Ga<sub>7</sub>AlAs<sub>8</sub> (No. 216), copper incorporated on the aluminum sublattice (Cu<sub>Al</sub>), ordered phase of the alloy by HSE06 => distance from the Cu atom to its nearest neighbour, As (charge 0) 2.36 Å, displacement of the Cu atom from the lattice site (charge 0) 0.01 Å, distance from the Cu atom to its nearest neighbour, As (charge -1) 2.37 Å, displacement of the Cu atom from the lattice site (charge -1) 0.03 Å, distance from the Cu atom to its nearest neighbour, As (charge -2) 2.36 Å, displacement of the Cu atom from the lattice site (charge -2) 0.01 Å